Computed values

According to r2SCAN, Ta substitution for Si at the (114)[1-10] symmetric tilt GB in C11b-type WSi2 (solute on the most highly compressed Si site, 0.82 nm² of boundary per solute atom) (remark: not checked against measurements) has a segregation energy from a substitutional site in bulk WSi2 (negative if bound) of -1.02 eV.